Within HSE06, a Lu-on-Hf substitution paired with Cu at an interstitial site in monoclinic hafnium(IV) oxide (P2$_{1}$/c) (most favourable atomic arrangement for each defect charge) (remark: not checked against measurements) is found to have a relaxation volume (charge state +1, electron reservoir at the VBM) of 11.3 Å3 and a ΔV$_{rel}$ (q = +1, E$_{F}$ = E$_{C}$) of 11.4 Å3.
A C-on-Al substitution paired with a C-on-O substitution in alpha-aluminum(III) oxide (most favourable atomic arrangement for each defect charge) was studied in DD-r2SCAN (remark: the supercell may bias an open shell's anisotropy; not checked against measurements), where its lowest principal elastic dipole moment at charge 0 (positive sign: defect expands the lattice) equals -1.9 eV, its middle principal value of the elastic dipole tensor P$_{ij}$ at q = 0 (positive = expands the crystal) equals 2.3 eV and its P$_{1}$ in the 0 charge state (elastic dipole principal values ordered P$_{1}$ ≥ P$_{2}$ ≥ P$_{3}$, positive for dilatation of the crystal) equals 14.4 eV.
Within rev-vdW-DF2, an ordered monolayer of the alkene C13H27N (Ge-H* + R-CH=CH2 → Ge-CH2CH2R*, R = 11-aminoundecyl) on H-passivated Ge(100)-2×1 surface with H–Ge–Ge–H dimers (coverage 3.13 molecules nm⁻², 1 per surface cell) (remark: not checked against measurements) is found to have a per-molecule reaction energy ΔE$_{r}$ (from the uncoated surface and gaseous reactant, ΔE$_{r}$ < 0 favorable) of -2.36 eV and a grafting energy per unit area from the vapour onto the ungrafted surface (negative = favourable) of -7.4 eV/nm².
An Ag-on-Si substitution in 4H-carborundum (4H polytype, charge +1, spin 1, on the hexagonal site of Si, about C1 symmetry, nucleus: C with 3 Si at 1.85 to 1.89 Å and 1 Ag at 2.12 Å, 3.51 Å from the atom with the most spin) was studied in r2SCAN on HSE06 geometries, where its local spin population from Voronoi analysis equals 0.261 electrons.
Within CCSD(T)//ωB97X-D3(BJ), electron-impact ion-pair formation from gas-phase HfCl$_{3}$(NSi$_{2}$H$_{6}$) yielding HfCl$_{3}$⁻ and rearranged NSi$_{2}$H$_{6}$⁺ (remark: not checked against measurements) is found to have a thermodynamic threshold energy at 0 K of 9.39 eV.
An O atom (of a hydroxyl; neighbours Ga at 1.87 Å (which has 4 O), Zn at 2.00 Å (4 O); H at 0.966 Å; 0.97 Å from the defect) at interstitial H (charge +1; as a hydroxyl; nearest metals Ga at 2.4 Å, Zn at 2.6 Å, Ga at 3.2 Å, Zn at 3.4 Å and Zn at 3.6 Å) in amorphous Ga-Zn-O with Ga:Zn = 1:1 (1 eV smearing, energy calibration from the experimental ZnO peak position) was studied in r2SCAN with a full core hole (remark: not checked against measurements; a learned potential made the glass; includes a lasting rearrangement of the glass), where its peak photoabsorption cross section in the single-peaked O K-edge spectrum equals 1.60 Mb.
Within HSE06 on r2SCAN geometries, an O atom (bonded to 2 In and 2 Ga; 2.61 Å from the defect) at interstitial H (charge -1; as H on metal; nearest metals Ga at 1.7 Å, In at 1.9 Å, Ga at 2.8 Å, Ga at 3.0 Å and Ga at 3.0 Å) in amorphous In-Ga-Zn oxide (In:Ga:Zn = 2:3:1) (remark: such values missed their lab check; a learned potential made the glass; usually not the lowest form at this charge) is found to have a ¹⁷O quadrupole coupling constant (C_Q) of 2.07 MHz.
Within r2SCAN, a hydroxyl's O at interstitial H (charge -1; with two electrons trapped on metals) in a-InGaZnO (In:Ga:Zn = 3:2:1) (remark: such values missed their lab check; a learned potential made the glass; most sites may ionize in a larger cell; some sites aren't minima in HSE06; some sites include a lasting rearrangement of the glass; most sites are probably less stable than at charge +1) is found to have a magnitude of the ¹⁷O quadrupole coupling constant C_Q (e²qQ/h), mean of 3 sites bonded to 3 In of 5.39 MHz, a mean abs(C_Q) of ¹⁷O bonded to 1 In and 1 Ga (6 sites) of 6.13 MHz and a site-averaged ¹⁷O quadrupolar coupling magnitude abs(C_Q) over 3 sites bonded to 1 In, 1 Ga and 1 Zn of 5.50 MHz.
2H-MoS$_{2}$ (P63/mmc) containing 2.3×10²¹ cm⁻³ substitutional Se_S defects (6.25% of S sites) (non-SOC calculation, bulk layered phase, ordered array of charge-neutral dopants, undoped lattice constants from r2SCAN+rVV10) was studied in TASK on r2SCAN+rVV10 geometries (remark: not checked against measurements), where its number of free charge carriers in the host bands per impurity atom equals 0.00.
A surface Zn atom (bonded to 3 O, and to O of the adsorbate; level with the adsorbate-free surface's top heavy atom) beside the adsorbed product of the step AlMe2(OiPr) → AlMe(OiPr)* + Me* on ZnO(10$\bar{1}$0) (wurtzite, clean surface) (coverage 0.75 × 10¹⁴ cm⁻²) was studied in HSE06 ΔSCF on r2SCAN+rVV10 geometries (remark: its lab check passed, but had no case like this; its calibration, in a metal, may not carry over; the product may have lower forms), where its Zn 2p3/2 BE (vs. E$_{vac}$ of the adsorbate-free surface, one-point calibration to experiment) equals 1026.28 eV.
Within HSE06-D3(BJ)//r2SCAN+rVV10, the etch step (*N)2(*NH)SiCl + H2O(g) → (*N)2(*NH)Si(OH) + HCl(g) (H2O replacing Cl) on β-Si$_{3}$N$_{4}$(0001) with NH$_{2}$ and NH coverages of 6.0 and 6.0 nm⁻² (in-plane cell area of 1.50 nm²) (remark: not checked against measurements; a better way to the gas may need less) is found to have an E$_{des}$ of the gaseous product of 0.29 eV.
Within HSE06, a Si atom (bonded to 1 O at 1.62 Å and 3 N at 1.72 to 1.79 Å; bonded to the added O; 3.1 Å into the amorphous Si3N4 from the interface) at interstitial O (charge 0; 2.4 Å into the amorphous Si3N4 from the interface) in a stack of SiO2 on Si3N4 (remark: one small model of the interface; atoms move off their sites) is found to have an IAO partial charge on Si in the ground state of 1.59 e.